When ordered WSe1.75S0.25 (Cm, no. 8) ((001) plane strained biaxially by -2%) is calculated with PBE+D3(BJ), the calculated bandgap energy is 0.73 eV.

We ran HSE06@PBE on LaLuO3 (P3m1, no. 156) and found that its calculated bandgap energy is 6.04 eV. Experimentally, LaLuO3 (perovskite, Pnma) has an optical gap of 5.6 eV.

When CuAu-ordered Ga0.5Al0.5As (P-4m2, no. 115) is calculated with HSE06, the calculated bandgap energy is 1.54 eV.

We ran PBE on cadmoselite (CdSe) (+1% [0001] uniaxial strain) and found that its calculated bandgap energy is 0.50 eV. As measured, unstrained CdSe (hexagonal, P63mc) has a band gap of 1.74 eV.

When Ge2Y2Te5 (P-3m1, no. 164) ((0001) plane strained biaxially by -1.5%) is calculated with LDA, the calculated bandgap energy is 0.97 eV.

We ran HSEsol on Cu2F3 (R-3c, no. 167) (in the Ag2F3 lattice) and found that its calculated bandgap energy is 0.00 eV.

We ran GW (G0W0@LDA) on GaAl2Sb3 (P3m1, no. 156) and found that its calculated bandgap energy is 0.99 eV.

When WZr3S2Se6 (P3m1, no. 156) (in the WMo3S2Se6 lattice) is calculated with HSEsol, the calculated bandgap energy is 0.00 eV.